First-principles data

When Sr$_{15}$Be(O$_2$)$_{16}$ (space group #8) is calculated with r2SCAN0, the net magnetic moment μ is 0.00 μB per atom.
We ran r2SCAN+rVV10 on Cu2CdSiSe2S2 (space group C2) and found that its net magnetic moment μ is 0.00 μB per atom.
When CaZrN2 (space group C2/c) is calculated with r2SCAN, the net magnetic moment μ is 0.00 μB per atom.
When TbRhAl$_2$ (space group #63) is calculated with r2SCAN (remark: 4f moments left out), the net magnetic moment μ is 0.00 μB per atom.